First-principles data

Within r2SCAN+rVV10, the fluorite CaF₂(111)/TiO₂(110) (P4₂/mnm) interface is found to have a work of separation W_sep of 0.957 J m⁻², a minimum interfacial distance of 1.94 angstrom and an interfacial dipole of -0.566 eV.